DFT results

formula	symmetry	case	method	Fe–neighbour distance averaged over the 6 closest atoms [Å]
Na2ZnFeF6	Amm2	2 + 2 superlattice	PBEsol	2.075